Within r²SCAN, Fe$_6$CoMn$_2$Ni$_3$ in No. 99 (on the lattice of Fe6CoPt2Ni3) is found to have a net moment of 2.3 μB/atom.